DFT results

iridium (Fm-3m), freestanding 0.68-nm-thick (110)-oriented thin film, 5 layers of atoms, upper face decorated with ordered fluorine adatoms (9.5 nm⁻²), J ∥ [001], T = 300 K / RPBE on rescaled r2SCAN geometries (remark: not checked against measurements; functionals differ widely on its moments) / ballistic conductance per unit width at E − EF = -0.2 eV 8.82 G₀/nm / ballistic conductance per unit width at E − EF = -0.1 eV 9.10 G₀/nm / ballistic conductance per unit width at E − EF = +0.1 eV 8.34 G₀/nm / ballistic conductance per unit width at E − EF = +0.2 eV 8.13 G₀/nm
Cu (Fm-3m), free-standing 3.04 nm thick (100) film, 17 atomic layers, 300 K, current along [001] / DFT-r2SCAN (remark: not checked against measurements) / width-normalized ballistic conductance 42.1 G₀/nm / Sharvin conductance per unit cross section GSh/A 1.07 ×10¹⁵ S/m² / Sharvin conductance per unit area relative to the bulk value 0.969 / (σ/τ)/(σ/τ)_bulk at equal constant τ 0.936
tungsten disilicide (I4/mmm), freestanding 1.17-nm-thick (001)-oriented thin film, atomic layers: 9, termination: Si on W (both faces), unrelaxed first interlayer spacing: 1.29 Å, temperature: 300 K, current direction: [010] / PBEsol on rescaled r2SCAN geometries (remark: not checked against measurements) / width-normalized ballistic conductance 6.15 G₀/nm / Sharvin conductance per unit cross section GSh/A 0.408 ×10¹⁵ S/m² / Sharvin conductance per unit area relative to the bulk value 3.00 / (σ/τ)/(σ/τ)_bulk at equal constant τ 1.80
PtAl (P213), free-standing 0.69 nm thick (110) film, 12 atomic layers, both faces Al-terminated and cut 0.65 Å above the next Al/Pt layer, 300 K, current along [001] / RPBE on rescaled r2SCAN geometries (remark: not checked against measurements) / width-normalized ballistic conductance 5.38 G₀/nm / Sharvin conductance per unit cross section GSh/A 0.597 ×10¹⁵ S/m² / Sharvin conductance per unit area relative to the bulk value 2.57 / (σ/τ)/(σ/τ)_bulk at equal constant τ 1.95
molybdenum disilicide (I4/mmm), freestanding 0.91-nm-thick (110)-oriented thin film, 4 monolayers, 300 K, transport along [1-10] / RPBE on rescaled r2SCAN geometries (remark: not checked against measurements) / ballistic conductance per unit width at E − EF = -0.2 eV 5.73 G₀/nm / ballistic conductance per unit width at E − EF = -0.1 eV 5.69 G₀/nm / ballistic conductance per unit width at E − EF = +0.1 eV 5.46 G₀/nm / ballistic conductance per unit width at E − EF = +0.2 eV 6.32 G₀/nm
Rh (Fm-3m), free-standing 1.75 nm thick (110) film, 13 atomic layers, 300 K, current along [1-10] / DFT-r2SCAN (remark: not checked against measurements; magnetic here, unlike the bulk, perhaps spuriously; functionals differ widely on its moments) / width-normalized ballistic conductance 34.2 G₀/nm / Sharvin conductance per unit cross section GSh/A 1.51 ×10¹⁵ S/m² / Sharvin conductance per unit area relative to the bulk value 0.654 / (σ/τ)/(σ/τ)_bulk at equal constant τ 0.512 / percentage of ballistic conductance from the spin channel that dominates transport 50 %
molybdenum phosphide (P-6m2), freestanding 0.8-nm-thick (0001)-oriented thin film, 5-atomic-layer slab, P termination on both surfaces, 300 K, current ∥ [11-20] / PBEsol on rescaled r2SCAN geometries (remark: not checked against measurements) / ballistic conductance per unit width at E − EF = -0.2 eV 11.1 G₀/nm / ballistic conductance per unit width at E − EF = -0.1 eV 11.0 G₀/nm / ballistic conductance per unit width at E − EF = +0.1 eV 5.67 G₀/nm / ballistic conductance per unit width at E − EF = +0.2 eV 3.72 G₀/nm
ruthenium monosilicide (Pm-3m), freestanding 0.21-nm-thick (110)-oriented thin film, 1-atomic-layer slab, [1-10] transport direction, 300 K / RPBE on rescaled r2SCAN geometries (remark: not checked against measurements) / width-normalized ballistic conductance 3.92 G₀/nm / Sharvin conductance per unit cross section GSh/A 1.46 ×10¹⁵ S/m² / Sharvin conductance per unit area relative to the bulk value 3.30 / (σ/τ)/(σ/τ)_bulk at equal constant τ 2.93 / ratio of majority-spin to total ballistic conductance 53 %
molybdenum (Im-3m), freestanding 0.89-nm-thick (110)-oriented thin film, 4 monolayers, 300 K, transport along [001] / PBEsol on rescaled r2SCAN geometries (remark: not checked against measurements) / width-normalized ballistic conductance 20.4 G₀/nm / Sharvin conductance per unit cross section GSh/A 1.78 ×10¹⁵ S/m² / Sharvin conductance per unit area relative to the bulk value 1.36 / (σ/τ)/(σ/τ)_bulk at equal constant τ 1.15
cobalt monosilicide (P213), freestanding 0.66-nm-thick (100)-oriented thin film, ordered adsorption of 5.2 H atoms per nm² on the upper surface of a film 12 atomic layers thick, both surfaces ending in Co/Si and cut 0.87 Å above the next Co/Si layer, current flow at 300 K along the in-plane <100> direction that conducts less / DFT-r2SCAN (remark: not checked against measurements; magnetic here, unlike the bulk, perhaps spuriously) / ballistic conductance per unit width at E − EF = -0.2 eV 2.61 G₀/nm / ballistic conductance per unit width at E − EF = -0.1 eV 2.45 G₀/nm / ballistic conductance per unit width at E − EF = +0.1 eV 1.72 G₀/nm / ballistic conductance per unit width at E − EF = +0.2 eV 2.01 G₀/nm
scandium trialuminide (Pm-3m), freestanding 1.89-nm-thick (111)-oriented thin film, 8 layers of atoms, upper face decorated with ordered hydrogen adatoms (3.5 nm⁻²), J ∥ [1-21], T = 300 K / DFT-r2SCAN (remark: not checked against measurements) / ballistic conductance per unit width at E − EF = -0.2 eV 9.99 G₀/nm / ballistic conductance per unit width at E − EF = -0.1 eV 8.73 G₀/nm / ballistic conductance per unit width at E − EF = +0.1 eV 8.94 G₀/nm / ballistic conductance per unit width at E − EF = +0.2 eV 8.89 G₀/nm
TiSi (Pnma), free-standing 0.5 nm thick (001) film, 8 atomic layers, both faces Si/Ti-terminated and cut 1.13 Å above the next Si/Ti layer, 300 K, current along [100] / RPBE on rescaled r2SCAN geometries (remark: not checked against measurements) / width-normalized ballistic conductance 2.57 G₀/nm / Sharvin conductance per unit cross section GSh/A 0.394 ×10¹⁵ S/m² / Sharvin conductance per unit area relative to the bulk value 1.62 / (σ/τ)/(σ/τ)_bulk at equal constant τ 1.36
tantalum (Im-3m), freestanding 0.5-nm-thick (100)-oriented thin film, 3 monolayers, 300 K, transport along [001] / RPBE on rescaled r2SCAN geometries (remark: not checked against measurements) / ballistic conductance per unit width at E − EF = -0.2 eV 8.39 G₀/nm / ballistic conductance per unit width at E − EF = -0.1 eV 7.92 G₀/nm / ballistic conductance per unit width at E − EF = +0.1 eV 5.58 G₀/nm / ballistic conductance per unit width at E − EF = +0.2 eV 3.95 G₀/nm
niobium phosphide (I41md), freestanding 0.66-nm-thick (112)-oriented thin film, 6 atomic layers thick, inequivalent surfaces, Nb termination on top, current in the [1-10] direction at 300 K / RPBE on rescaled r2SCAN geometries (remark: not checked against measurements; functionals differ widely on its moments) / ballistic conductance per unit width at E − EF = -0.2 eV 2.23 G₀/nm / ballistic conductance per unit width at E − EF = -0.1 eV 3.70 G₀/nm / ballistic conductance per unit width at E − EF = +0.1 eV 3.89 G₀/nm / ballistic conductance per unit width at E − EF = +0.2 eV 3.15 G₀/nm
rhodium silicide (P213), freestanding 0.54-nm-thick (111)-oriented thin film, 8 atomic layers thick, inequivalent surfaces, Rh termination on top, cleaved 0.81 Å above the next Si plane, current in the [1-21] direction at 300 K / PBEsol + non-self-consistent spin-orbit coupling on rescaled r2SCAN geometries (remark: not checked against measurements) / width-normalized ballistic conductance 2.53 G₀/nm / Sharvin conductance per unit cross section GSh/A 0.363 ×10¹⁵ S/m² / Sharvin conductance per unit area relative to the bulk value 3.65 / (σ/τ)/(σ/τ)_bulk at equal constant τ 2.39
AlIr (Pm-3m), freestanding 1.82-nm-thick (111)-oriented thin film, 21-atomic-layer slab, Al termination on both surfaces, 300 K, current ∥ [10-1] / RPBE on rescaled r2SCAN geometries (remark: not checked against measurements) / width-normalized ballistic conductance 8.94 G₀/nm / Sharvin conductance per unit cross section GSh/A 0.377 ×10¹⁵ S/m² / Sharvin conductance per unit area relative to the bulk value 1.17 / (σ/τ)/(σ/τ)_bulk at equal constant τ 0.926
tungsten carbide (P-6m2), freestanding 1.75-nm-thick (11-20)-oriented thin film, 12 monolayers, 300 K, transport along [0001] / PBEsol + non-self-consistent spin-orbit coupling on rescaled r2SCAN geometries (remark: not checked against measurements; functionals differ widely on its moments) / ballistic conductance per unit width at E − EF = -0.2 eV 6.98 G₀/nm / ballistic conductance per unit width at E − EF = -0.1 eV 7.36 G₀/nm / ballistic conductance per unit width at E − EF = +0.1 eV 9.50 G₀/nm / ballistic conductance per unit width at E − EF = +0.2 eV 9.98 G₀/nm
platinum (Fm-3m), freestanding 0.69-nm-thick (110)-oriented thin film, 5 monolayers, 300 K, transport along [1-10] / r2SCAN on rescaled PBEsol geometries (remark: not checked against measurements) / width-normalized ballistic conductance 17.6 G₀/nm / Sharvin conductance per unit cross section GSh/A 1.96 ×10¹⁵ S/m² / Sharvin conductance per unit area relative to the bulk value 0.962 / (σ/τ)/(σ/τ)_bulk at equal constant τ 0.869
tungsten (Im-3m), freestanding 1.83-nm-thick (111)-oriented thin film, 20 monolayers, 300 K, transport along [10-1] / DFT-r2SCAN (remark: not checked against measurements) / ballistic conductance per unit width at E − EF = -0.2 eV 10.3 G₀/nm / ballistic conductance per unit width at E − EF = -0.1 eV 10.9 G₀/nm / ballistic conductance per unit width at E − EF = +0.1 eV 8.20 G₀/nm / ballistic conductance per unit width at E − EF = +0.2 eV 8.54 G₀/nm
osmium (P63/mmc), freestanding 3.09-nm-thick (10-10)-oriented thin film, 26 atomic layers, both surfaces Os-terminated and cleaved 0.79 Å above the next layer, T = 300 K, transport along [1-210] / RPBE on rescaled r2SCAN geometries (remark: not checked against measurements; functionals differ widely on its moments) / width-normalized ballistic conductance 44.2 G₀/nm / Sharvin conductance per unit cross section GSh/A 1.10 ×10¹⁵ S/m² / Sharvin conductance per unit area relative to the bulk value 0.942 / (σ/τ)/(σ/τ)_bulk at equal constant τ 0.800 / ratio of majority-spin to total ballistic conductance 51 %
rhodium aluminide (Pm-3m), freestanding 0.63-nm-thick (110)-oriented thin film, 3 layers of atoms, upper face decorated with ordered chlorine adatoms (8 nm⁻²), J ∥ [1-10], T = 300 K / PBEsol on rescaled r2SCAN geometries (remark: not checked against measurements; the adsorbed atoms are so close that they probably repel and overlap) / ballistic conductance per unit width at E − EF = -0.2 eV 2.34 G₀/nm / ballistic conductance per unit width at E − EF = -0.1 eV 2.96 G₀/nm / ballistic conductance per unit width at E − EF = +0.1 eV 3.01 G₀/nm / ballistic conductance per unit width at E − EF = +0.2 eV 2.69 G₀/nm
titanium aluminide (P4/mmm), freestanding 0.61-nm-thick (001)-oriented thin film, indices of the four-atom cell, 3 atomic layers, both faces Al-terminated, 300 K, current along [100] / RPBE on rescaled r2SCAN geometries (remark: not checked against measurements) / ballistic conductance per unit width at E − EF = -0.2 eV 4.66 G₀/nm / ballistic conductance per unit width at E − EF = -0.1 eV 3.62 G₀/nm / ballistic conductance per unit width at E − EF = +0.1 eV 2.83 G₀/nm / ballistic conductance per unit width at E − EF = +0.2 eV 3.90 G₀/nm
silver (Fm-3m), freestanding 0.47-nm-thick (111)-oriented thin film, 2 monolayers, 300 K, transport along [1-21] / DFT-r2SCAN (remark: not checked against measurements) / ballistic conductance per unit width at E − EF = -0.2 eV 5.36 G₀/nm / ballistic conductance per unit width at E − EF = -0.1 eV 5.59 G₀/nm / ballistic conductance per unit width at E − EF = +0.1 eV 5.77 G₀/nm / ballistic conductance per unit width at E − EF = +0.2 eV 5.69 G₀/nm
TiN (Fm-3m), free-standing 0.64 nm thick (100) film, 3 atomic layers, with 5.6 O atoms/nm² adsorbed in an ordered layer on the top face, 300 K, current along [011] / RPBE on rescaled r2SCAN geometries (remark: not checked against measurements; partly reconstructed from the ideal cut) / width-normalized ballistic conductance 6.30 G₀/nm / Sharvin conductance per unit cross section GSh/A 0.762 ×10¹⁵ S/m² / Sharvin conductance per unit area relative to the bulk value 0.620 / (σ/τ)/(σ/τ)_bulk at equal constant τ 0.501 / G_bal/G_bal,clean along the same crystal direction 0.655
RuAl (Pm-3m), free-standing 2.95 nm thick (110) film, 14 atomic layers, with 7.9 F atoms/nm² adsorbed in an ordered layer on the top face, 300 K, current along [1-10] / RPBE on rescaled r2SCAN geometries (remark: not checked against measurements; functionals differ widely on its moments) / width-normalized ballistic conductance 31.8 G₀/nm / Sharvin conductance per unit cross section GSh/A 0.824 ×10¹⁵ S/m² / Sharvin conductance per unit area relative to the bulk value 0.621 / (σ/τ)/(σ/τ)_bulk at equal constant τ 0.481 / G_bal/G_bal,clean along the same crystal direction 0.905
niobium (Im-3m), freestanding 0.67-nm-thick (111)-oriented thin film, 7 monolayers, 300 K, transport along [1-21] / DFT-r2SCAN (remark: not checked against measurements; magnetic here, unlike the bulk, perhaps spuriously; functionals differ widely on its moments) / width-normalized ballistic conductance 4.50 G₀/nm / Sharvin conductance per unit cross section GSh/A 0.520 ×10¹⁵ S/m² / Sharvin conductance per unit area relative to the bulk value 0.280 / (σ/τ)/(σ/τ)_bulk at equal constant τ 0.145 / percentage of ballistic conductance from the spin channel that dominates transport 50 %
niobium arsenide (I41md), freestanding 0.52-nm-thick (100)-oriented thin film, 3 monolayers, 300 K, transport along [001] / RPBE on rescaled r2SCAN geometries (remark: not checked against measurements; very sensitive to the Fermi level) / width-normalized ballistic conductance 1.55 G₀/nm / Sharvin conductance per unit cross section GSh/A 0.229 ×10¹⁵ S/m² / Sharvin conductance per unit area relative to the bulk value 10.3 / (σ/τ)/(σ/τ)_bulk at equal constant τ 6.12 / ratio of majority-spin to total ballistic conductance 56 %
aluminum (Fm-3m), freestanding 0.8-nm-thick (100)-oriented thin film, 4 monolayers, 300 K, transport along [011] / DFT-r2SCAN (remark: not checked against measurements) / width-normalized ballistic conductance 15.2 G₀/nm / Sharvin conductance per unit cross section GSh/A 1.48 ×10¹⁵ S/m² / Sharvin conductance per unit area relative to the bulk value 1.08 / (σ/τ)/(σ/τ)_bulk at equal constant τ 1.01
platinum silicide (Pnma), freestanding 0.84-nm-thick (100)-oriented thin film, atomic layers: 12, termination: Si on Pt (both faces), unrelaxed first interlayer spacing: 0.96 Å, temperature: 300 K, current direction: [001] / PBEsol on rescaled r2SCAN geometries (remark: not checked against measurements) / ballistic conductance per unit width at E − EF = -0.2 eV 3.84 G₀/nm / ballistic conductance per unit width at E − EF = -0.1 eV 3.92 G₀/nm / ballistic conductance per unit width at E − EF = +0.1 eV 3.85 G₀/nm / ballistic conductance per unit width at E − EF = +0.2 eV 4.69 G₀/nm
CoAl (Pm-3m), free-standing 0.8 nm thick (110) film, 4 atomic layers, with 8.9 H atoms/nm² adsorbed in an ordered layer on the top face, 300 K, current along [1-10] / RPBE on rescaled PBEsol geometries (remark: not checked against measurements) / width-normalized ballistic conductance 5.40 G₀/nm / Sharvin conductance per unit cross section GSh/A 0.515 ×10¹⁵ S/m² / Sharvin conductance per unit area relative to the bulk value 1.23 / (σ/τ)/(σ/τ)_bulk at equal constant τ 0.949 / G_bal/G_bal,clean along the same crystal direction 0.938
gold (Fm-3m), freestanding 0.44-nm-thick (110)-oriented thin film, 3 monolayers, 300 K, transport along [001] / RPBE on rescaled r2SCAN geometries (remark: not checked against measurements) / ballistic conductance per unit width at E − EF = -0.2 eV 4.55 G₀/nm / ballistic conductance per unit width at E − EF = -0.1 eV 4.79 G₀/nm / ballistic conductance per unit width at E − EF = +0.1 eV 5.06 G₀/nm / ballistic conductance per unit width at E − EF = +0.2 eV 5.12 G₀/nm
cobalt disilicide (Fm-3m), freestanding 0.75-nm-thick (110)-oriented thin film, 4 monolayers, 300 K, transport along [001] / RPBE on rescaled r2SCAN geometries (remark: not checked against measurements) / width-normalized ballistic conductance 6.38 G₀/nm / Sharvin conductance per unit cross section GSh/A 0.649 ×10¹⁵ S/m² / Sharvin conductance per unit area relative to the bulk value 0.825 / (σ/τ)/(σ/τ)_bulk at equal constant τ 0.451